- 4H-SiC, Na substitutional on Si, 4H structure, k site of the Si sublattice, charge state 0, 2S = 3: PBEsol (partly with r²SCAN force constants) + T-matrix (remark: not checked against measurements; leaves out scattering by the defect's spin or reorientation; the change in the bonds probably reaches beyond the atoms calculated; from a small supercell, whose images affect the defect strongly) frequency of resonant phonon scattering 4.9 THz
- cubic diamond (C), substitutional In impurity, defect charge of -1: HSE06 (partly with r²SCAN force constants) + T-matrix (remark: not checked against measurements; from a small supercell, whose images affect the defect strongly) frequency of resonant phonon scattering 6.2 THz